Calculations on a sheet of SnAs (space group R3m) (2 layers) with rVV10 yield an ionization energy of 5.0 eV. Calculations on a free-standing 2D crystal of CdI₂ (cadmium iodide) with DFT (r2SCAN) yield an ionization energy of 6.7 eV.